crystal	symmetry	system	theory	remark	result
Rh	Fm-3m, no. 225	intrinsic SF on (111), under 2% compressive biaxial strain in the plane	DFT-r2SCAN	rough	expansion normal to the fault 0.02 Å
non-crystalline In–Ga–Zn oxide with [In]:[Ga]:[Zn] = 3:1:2	-	O atom (bonded to 2 In, 1 Ga and 1 Zn; 3.29 Å from the defect) at an O vacancy (charge 0; the missing O was bonded to 2 In and 1 Ga; nearest metals In at 1.7 Å, In at 2.3 Å, Ga at 2.4 Å, Ga at 3.1 Å and Zn at 3.5 Å)	LAK on r²SCAN geometries	such values missed their lab check; a learned potential made the glass; it may ionize in a larger cell; the sign means little, as η is near 1	quadrupole coupling C_Q of ¹⁷O -1.69 MHz
monoclinic HfO2	P21/c	interstitial H, charge -1, C1 symmetry, local vibrational mode: the 2nd highest of 3	RPBE at r²SCAN's lattice	-	harmonic wavenumber 1374 cm-1
non-crystalline In–Ga–Zn oxide with [In]:[Ga]:[Zn] = 1:3:2	-	O atom (neighbours Ga at 1.84 Å (which has 4 O), Ga at 1.87 Å (3 O), Ga at 1.93 Å (5 O); 2.26 Å from the defect) at an O vacancy (charge +1; the missing O was bonded to 1 Ga and 3 Zn; nearest metals Zn at 1.4 Å, Ga at 1.6 Å, Ga at 3.2 Å, Zn at 3.2 Å and Ga at 3.6 Å)	HSE06 on r²SCAN geometries	a learned potential made the glass; this form is never the stable one in HSE06	net s spin on the atom (in its PAW sphere) 0.006 electrons; net p spin on the atom (in its PAW sphere) 0.057 electrons
amorphous gallium zinc oxide with an atomic Ga:Zn ratio of 1:1	-	Ga atom (neighbours O at 1.82, 1.91 and 1.99 Å; nearest metal Zn at 2.81 Å; 2.94 Å from the defect) with the most spin in its sphere at an O vacancy holding one H (charge 0; as H on metal; the missing O was bonded to 2 Ga and 1 Zn; nearest metals Ga at 1.8 Å, Zn at 2.0 Å, Ga at 2.9 Å, Zn at 3.0 Å and Zn at 3.1 Å)	LAK on r²SCAN geometries	not checked against measurements; a learned potential made the glass; the isotropic part lacks core polarization; this form is never the stable one in HSE06	isotropic ⁶⁹Ga hyperfine coupling 2382 MHz; principal ⁶⁹Ga hyperfine value (smallest in size) 2307 MHz; principal ⁶⁹Ga hyperfine value (middle in size) 2309 MHz; principal ⁶⁹Ga hyperfine value (largest in size) 2531 MHz
amorphous InGaZnO4	-	O atom (bonded to 2 In, 1 Ga and 1 Zn; 3.46 Å from the defect) at interstitial H (charge +1; as a hydroxyl; nearest metals Ga at 2.5 Å, Zn at 2.6 Å, Zn at 2.7 Å, In at 2.7 Å and Zn at 3.1 Å)	LAK on r²SCAN geometries	such values missed their lab check; a learned potential made the glass	quadrupole coupling C_Q of ¹⁷O 3.57 MHz
[WO2F(OH)2(H2O)]⁻ + HF = [WO2F2(OH)(H2O)]⁻ + H2O (aqueous)	-	-	r²SCAN-D4/SMD//B3LYP-D4 with 12 explicit outer waters	not checked against measurements, and ωB97M-V/SMD's mean absolute error on binding constants is 1.8 log units	log10 of the equilibrium constant at 25 °C 1.0
diamond cubic Si	Fd-3m	Ni on Si's site, with the pure elements as reservoirs	DFT-HSE06	a hybrid suits this metal reservoir poorly; not checked against measurements	formation energy with Fermi level in mid gap 2.06 eV; most stable charge with Fermi level in mid gap 0.00 e; formation energy with Fermi level at valence band top (charge 0) 2.06 eV; formation energy with Fermi level at valence band top (charge -1) 2.67 eV
elementary step CHCH2OH* + O* → CCH2OH* + OH* on Ru(0001)	-	-	rev-vdW-DF2	-	C-H distance in the transition state (breaking bond) 1.44 Å; H-O distance in the transition state (forming bond) 1.29 Å; magnitude of the transition state's imaginary frequency (rigid slab) 1515 cm-1; net Bader charge on the adsorbate in the transition state -1.12 e; zero-point correction to the forward barrier -0.13 eV
H⁻ + AlH(PH3)⁺ ion-pair channel of gas-phase AlH2(PH3) under electron impact	-	-	ωB97M-V//ωB97X-D3(BJ)	not checked against measurements	thermochemical threshold energy at 0 K 8.50 eV
α-cristobalite SiO2(101) with 4.9 single silanols per nm²	-	band of the bend of OH bonded to Si (mixed with the motion of the slab's own bonds; Si-O stretch of OH bonded to Si; the higher in wavenumber of 2 such; 3 modes per cell) at the reacting site before the step O-H* + HfCl4 → O-HfCl3* + HCl, 1.6 nm² cell	DFT-PBEsol	such values missed their lab check in r2SCAN+rVV10	harmonic wavenumber (intensity-weighted mean) 991 cm-1
aqueous cleavage of the Ge-Ge bond of GeH3-GeH3 (a cluster model of germanium) by F⁻	-	3 further explicit waters, etchant at 1 mol/L, direct path with no adduct	PBE0-D3(BJ)/SMD//B3LYP-D4	this method missed its lab check; no saddle was found, so a constrained structure stands in for it	Gibbs energy of the first transition state relative to the separated reactants (Ge-F forms and Ge-Ge breaks, 25 °C) 141.0 kJ/mol; Gibbs energy of the second transition state relative to the separated reactants (Ge-O forms, 25 °C) 142.9 kJ/mol
Mo(NMe2)4 adsorbed on hydroxylated α-Al2O3(0001), with 15.3 bridging OH per nm²	-	coverage 0.73 per nm², intact	r²SCAN+rVV10	not checked against measurements	adsorption energy (negative if bound) -0.82 eV
gaseous SeH(OEt)	-	name: ethoxohydridoselenium	ωB97M-V//ωB97X-D3(BJ)	not checked against measurements; the ion is at best metastable	adiabatic ionization energy 8.53 eV
hydroxylated bixbyite In2O3(111) (3.4 bridging OH/nm²) after adsorption of 0.6 HCl/nm²	-	1.78 nm² cell	RPBE//r²SCAN+rVV10	a rebuilt layer, which a real surface needn't reach	shift of the vacuum level from the unmodified surface (against the potential deep in the slab) 0.35 eV
ZnTe	F-43m, no. 216	Fe solute atom at an Zn lattice site, coherent TB on (111),, a rotation twin, charge +1	DFT-r2SCAN	not checked against measurements	segregation energy (on the site nearest the fault plane, negative if bound, from the side of the polar fault on which the guest's energy is lower) -0.009 eV